{"compound": "trigonal BaCa7Mn15BeP16", "space_group": "P3m1, #156", "method": "hybrid DFT (HSE06)", "average volume per atom [Å³/atom]": 20.5}
{"compound": "triclinic TiV9O25", "space_group": "P-1, #2", "method": "hybrid DFT (HSE06)", "enthalpy of formation [eV atom⁻¹]": -2.35}
{"compound": "monoclinic Li3Ca2PN4 (101)", "space_group": "P2_1, #4", "method": "DFT (r2SCAN)", "γ_surf [J m-2]": 0.98}
{"compound": "tetragonal Sr4AsTe2Br", "space_group": "I4/mmm, #139", "system": "neutral Br vacancy defect", "method": "r2SCAN+rVV10", "change in total cell magnetization due to one vacancy [Bohr magnetons]": 1}
{"compound": "tetragonal AgMg15O16", "space_group": "I4/mmm, #139", "method": "DFT (r2SCAN)", "enthalpy of formation [eV atom⁻¹]": -2.75}
{"compound": "trigonal Mg10(CN2)9BrCl", "space_group": "P3m1, #156", "method": "hybrid DFT (HSE06)", "theoretical E_gap [eV]": 3.33}
{"compound": "monoclinic Nb2Sb3S4 (001)", "space_group": "P2_1/m, #11", "method": "r2SCAN+D3", "workfunction [eV]": 6.09}
{"compound": "Cu2MgHfTe4", "space_group": "P-42m", "system": "interstitial H", "method": "r2SCAN+rVV10, against HSE06's band edges", "donor level below the CBM [eV]": 1.54, "acceptor level above the VBM [eV]": 0.79, "depth of the defect's deepest level from the nearer band edge [eV]": 0.79, "ΔE_form(H_i, q = +1) at the VBM [eV]": 1.19}
{"compound": "monoclinic AgRh2Se4", "space_group": "C2/m, #12", "method": "r2SCAN+rVV10", "theoretical min. direct gap [eV]": 0.45}
{"compound": "hexagonal Pr4Ru3Rh12Hg9B8", "space_group": "P-62m, #189", "method": "DFT (r2SCAN)", "remark": "4f moments left out", "net magnetic moment μ [μB/atom]": 0.00}
{"compound": "Mn4SiB4", "space_group": "Immm", "method": "DFT (r2SCAN)", "shear modulus of elasticity [GPa]": 152, "E-modulus [GPa]": 370}
{"compound": "monoclinic Ba2CeThO6", "space_group": "P2_1/c, #14", "method": "DFT (r2SCAN)", "ρ [g/cm^3]": 6.96, "E_hull (compound itself excluded from the hull) [meV atom⁻¹]": 8, "cohesive energy [eV atom⁻¹]": 6.63}
{"compound": "cubic MnCoPd2", "space_group": "Fm-3m, #225", "method": "DFT (r2SCAN)", "average volume per atom [Å³/atom]": 14.3}
{"compound": "Re3CoSi4", "space_group": "R3", "system": "(01-12) surface, no spin", "method": "DFT (r2SCAN)", "γ_surf [J m-2]": 2.42}
{"compound": "triclinic AgSc15O16(SeO3)8", "space_group": "P1, #1", "method": "hybrid DFT (HSE06)", "theoretical E_gap [eV]": 2.12}
{"compound": "hexagonal KZr2O3", "space_group": "P6_3/mmc, #194", "method": "DFT (r2SCAN)", "ρ [g/cm^3]": 5.51, "E_hull (compound itself excluded from the hull) [meV atom⁻¹]": 242, "cohesive energy [eV atom⁻¹]": 6.06, "electronic DOS g(EF) [per eV per atom]": 0.32}
{"compound": "Ta2Ni7Te", "space_group": "I4mm", "method": "r2SCAN+rVV10", "enthalpy of formation [eV atom⁻¹]": -0.30}
{"compound": "monoclinic NiRh2Bi6 (11-1)", "space_group": "P2_1/c, #14", "system": "without spin polarization", "method": "DFT (r2SCAN)", "γ_surf [J m-2]": 0.73}
{"compound": "orthorhombic HfVO4", "space_group": "Cmmm, #65", "method": "DFT (r2SCAN)", "weighted surface energy of the Wulff shape [J m-2]": 0.88, "fractional area of the dominant set of symmetry-equivalent faces on the Wulff polyhedron [%]": 34, "equilibrium crystal shape (ECS) flatness": 1.06, "degree of elongation of the equilibrium particle shape": 1.52, "formation energy E_f of 5 nm NPs [eV atom⁻¹]": -3.038}
{"compound": "tetragonal MgCdSn2As4", "space_group": "I-4, #82", "method": "HSEsol", "theoretical min. direct gap [eV]": 0.82, "ρ [g/cm^3]": 5.14, "E_hull (compound itself excluded from the hull) [meV atom⁻¹]": 0}
{"compound": "orthorhombic Cd31NbTe24Se8", "space_group": "Cmm2, #35", "method": "r2SCAN+rVV10", "average volume per atom [Å³/atom]": 32.9}
{"compound": "monoclinic CuVO4", "space_group": "C2/c, #15", "method": "r2SCAN+U", "ρ [g/cm^3]": 3.98, "E_hull (compound itself excluded from the hull) [meV atom⁻¹]": 88}
{"compound": "monoclinic Ti3NiSi3", "space_group": "C2/m, #12", "method": "DFT (r2SCAN)", "shear modulus of elasticity [GPa]": 83, "E-modulus [GPa]": 214}
{"compound": "rhombohedral Co4AlSi3", "space_group": "R3, #146", "method": "DFT (r2SCAN)", "remark": "the magnetic order is undecided", "highest magnetic moment on any atom [Bohr magnetons]": 0.61, "saturation magnetisation μ_0M_s [T]": 0.00, "absolute spin polarisation at the Fermi level [%]": 0.00, "magnetic energy difference ΔE = E_other − EFM (lowest-energy other order) [meV per magnetic atom]": -2}
{"compound": "monoclinic Ca3Al2P4", "space_group": "C2/c, #15", "method": "hybrid DFT (HSE06)", "theoretical min. direct gap [eV]": 1.93}
{"compound": "Co2PtGe4As2", "space_group": "P21/c", "method": "DFT (r2SCAN)", "shear modulus of elasticity [GPa]": 76, "E-modulus [GPa]": 190}
{"compound": "SnAs2O7", "space_group": "C2", "system": "neutral O vacancy", "method": "DFT (r2SCAN)", "change in total cell magnetization due to one vacancy [Bohr magnetons]": 0.00}
{"compound": "orthorhombic ScGa3N4", "space_group": "Cmcm, #63", "system": "carriers: holes", "method": "hybrid DFT (HSE06)", "minimum effective mass of holes over all directions at the HSE06 level [mₑ]": 0.88, "largest principal hole effective mass (HSE06) [mₑ]": 2.51, "assured DOS mass md* for holes from HSE06 [mₑ]": 1.47, "p-type Fermi surface complexity factor calculated with the HSE06 hybrid functional": 3.5, "assured p-type complexity factor at the HSE06 level": 1.1, "min[E_VB1(k) − E_VB2(k)] for the top two valence bands near the VBM (HSE06) [eV]": 0.01}
{"compound": "orthorhombic La4Y26HgN30", "space_group": "Pmmm, #47", "method": "DFT (r2SCAN)", "average volume per atom [Å³/atom]": 16.0}
{"compound": "orthorhombic VNiB3", "space_group": "Cmcm, #63", "method": "DFT (r2SCAN)", "remark": "the magnetic order is undecided", "net magnetic moment μ [μB/atom]": 0.00}
{"compound": "Gd2IrO6", "space_group": "P2/c", "method": "DFT (r2SCAN)", "OH* binding free energy ΔG_OH [eV]": 0.95, "O₂ evolution overvoltage [V]": 0.49, "free energy change from *OH to *O [eV]": 1.72, "absolute difference between 1.6 eV and the free energy change of the OH-to-O step [eV]": 0.12}
{"compound": "cubic Y3AlBr3", "space_group": "Pm-3m, #221", "method": "r2SCAN+rVV10", "ρ [g/cm^3]": 4.52, "E_hull (compound itself excluded from the hull) [meV atom⁻¹]": 43, "cohesive energy [eV atom⁻¹]": 4.39, "electronic DOS g(EF) [per eV per atom]": 0.18}